Computed values

Calculations on InGeP in P3m1 with OFR2 yield a median energy of optical transitions of 3.162 eV.

With r2SCAN+rVV10, we obtain for RbInBiH in P3m1 (on the lattice of CsInBiH) (remark: doubtful: the gap is so narrow that the bands may be crossed or inverted) a calculated VBM–CBM gap of 0.1 eV.

With HSE06, we obtain for MgLa₂GeO₆ in R-3 (-3% biaxial strain in the (0001) plane, other dimensions held) a calculated lowest direct bandgap of 6.146 eV and a half-trace of the in-plane stress tensor (compression negative) of -14.30 GPa.

With PET-OMat-S (machine-learned potential), we obtain for La4Ga3Sn in Pmm2 an average volume per atom of 29 Å³ per atom.